- Ag3Ga [#221]: r²SCAN volume 17 Å³ per atom
- BeZn4Se4Te [#8]: r²SCAN density 5.247 g/cm³, mean distance to the nearest neighbour 2.394 Å, lattice constant a 13.22 Å, lattice constant b 4.000 Å, lattice constant c 9.794 Å, β of the conventional cell 119.2 °
- GaAl2Sb3 [C2221]: GW (G₀W₀@PBE) theoretical smallest direct gap 1.409 eV
- ZnO [F-43m]: HSE06 theoretical smallest direct gap 2.220 eV; vs observed: band gap 3.27 eV (zinc blende)
- VReS3Se [#156], constrained to the WReS3Se lattice: vdW-DF2 magnetic moment 0.2 μB per atom
- ReIr3 [#194]: r²SCAN (remark: doubtful) density of states within about 0.2 eV of the Fermi level 0.760 states/eV per atom
- α-Al4SiC4, +2.25% [11-20] uniaxial strain: PBEsol (remark: without LO-TO splitting) highest zone-center phonon 890 cm⁻¹
- AlIn3N4 [#215]: r²SCAN+D4 birefringence (extraordinary less ordinary index) 0.000